DFT results

According to PET-OMat-S (machine-learned potential), TiNbIr₂SiGe (P3m1) (1:1 superlattice) has an elastic Debye temperature θ_D of 377.3 K. At the HSE06 level, the Nb-Zn compound Nb₃Zn (Pm3̄n) shows a D(E) averaged from about 0.4 eV below to about 0.4 eV above E_F of 0.873 states/eV per atom. At the PBEsol level, lanthanum lutetium vanadium oxide (LaLuV₂O₈) (P2/c) (2:2 superlattice) (remark: doubtful) shows a hole effective mass (harmonic mean over directions) of 5.001 m_e. At the HSE06+D3 level, a sheet of SiP (two layers, parallel, P over Si) shows a theoretical electronic band gap of 1.65 eV. According to HSE06+D3(BJ), CuSF (C2/m) (remark: doubtful: it relaxed to a cell whose proportions differ from the given one's by over 8%) has a formation enthalpy of -0.70 eV per atom. According to r2SCAN, lanthanum iron germanide (LaFeGe) (P4/nmm) has a bulk modulus of 64 GPa. At the PBEsol level, the Fe-Co-Al compound FeCo₃Al₂ (P4/mmm) shows a volume of 11.2 Å^3/atom. At the r2SCAN level, MnCoN2 (P-4m2) (4 + 4 superlattice) shows a mass per unit volume of 6.249 g cm⁻³, a nearest-neighbor distance averaged over all atoms of 1.821 Å, an a of 2.968 Å, a unit cell dimension c of 17.12 Å, a mean separation ⟨d⟩ between cobalt and its 4 closest neighbors of 1.832 Å and a mean separation ⟨d⟩ between manganese and its 4 closest neighbors of 1.827 Å. At the HSE06 level, U₂SbAsSe₂ (P4̄m2) (1:1 superlattice) shows a magnetic moment of 0.91 μB/atom. According to PBEsol, MnP-type ZrTe has a theoretical electronic band gap of 0.00 eV. At the SevenNet-l3i5 (machine-learned potential) level, PtAlIn (P4/mmm) (2 + 2 superlattice) shows a bulk modulus of 107 GPa. According to r2SCAN, Fe₂CuCo₂NiGa₂ (P4̄m2) (remark: doubtful: it includes the strain energy of another functional's geometry) has a formation enthalpy of -0.14 eV per atom. At the AM05 level, MnCu₄ZnInGa (P4/mmm) (1:1 superlattice) (remark: doubtful: it includes the strain energy of another functional's geometry) shows a formation enthalpy of 0.00 eV per atom. At the PBEsol level, the Nb-Mo-Al compound NbMo₂Al (P4/mmm) shows a C33 of 251.7 GPa, a C44 of 120.0 GPa, a frequency of the highest optical mode at Γ in the computed cell of 341.1 cm-1, a Poisson's ratio (Hill) of 0.343, a longitudinal sound speed in the polycrystalline material of 6.076 km/s and a transverse sound velocity v_t of the polycrystalline aggregate of 2.970 km/s. At the r2SCAN+rVV10 level, HfNiCuAl (P-3m1) shows a D(E) averaged from about 0.4 eV below to about 0.4 eV above E_F of 0.425 states/eV per atom. At the r2SCAN level, the Pt-Pd-Ni-Al compound PtPdNiAl (Pmmm) shows a volume of 13.4 Å^3/atom.